Computed values

r2SCAN predicts that Al incorporated on the C sublattice in 4H-SiC (quasi-cubic C site, spin moment 2 μB in charge state +3 and 1 μB in charge state +2) (remark: the spin is unsure; the same atoms are lower as another defect) has a generalised configuration coordinate offset ΔQ between the +3 and +2 charge states of 1.11 amu^½ Å and a largest atom displacement on changing charge state, +3/+2 of 0.14 Å.